First-principles data

Formula & Space group & Case & Method & Remark & Result \\
\hline
monoclinic hafnium(IV) oxide & P2$_{1}$/c & $\mathrm{N_{i}}$–$\mathrm{H_{i}}$, most stable configuration of each charge state & HSE06 & the pair may not be bound; the supercell may bias an open shell's anisotropy; not checked against measurements & rate of change of the formation energy with equibiaxial tensile strain in (001), charge +3, Fermi level at the top of the valence band -100 meV/%; slope of defect formation energy vs. tensile strain, uniaxial stress along [100], charge +3, Fermi level at the valence band edge 14 meV/% \\
InGaZnO$_{4}$ (indium gallium zinc oxide) & P2/m & point defect $\mathrm{Ir_{Ga}}$, chemically ordered cations, lowest-energy relaxed structure in each charge state & r2SCAN & the supercell may bias an open shell's anisotropy; not checked against measurements & slope of the defect formation energy versus biaxial strain in the (001) plane (tensile positive) for charge state 0 -81 meV/%; dE_f/dε (uniaxial stress ∥ [100], tensile ε > 0, q = 0) 12 meV/% \\